Calculated properties

- aqueous conversion of [Cd(C2H8N2)2(H2O)2]²⁺ (distorted octahedral, singlet, ligand bound by 4 amine N) to [Cd(C2H8N2)2(H2O)]²⁺ (trigonal bipyramidal, singlet, ligand bound by 4 amine N), balanced by liquid water; ligand, in any protonation state: ethylenediamine: ωB97M-V/SMD//B3LYP-D4 with no outer waters (remark: not checked against measurements) standard Gibbs energy change at 25 °C 0.7 kJ/mol
- aqueous conversion of [TiF(OH)3(H2O)2]⁻ (distorted octahedral, doublet) to [TiF(OH)3]⁻ (tetrahedral, doublet), balanced by liquid water: PBE0-D3(BJ)/SMD//B3LYP-D4 with no outer waters (remark: not checked against measurements) standard Gibbs energy change at 25 °C -7.4 kJ/mol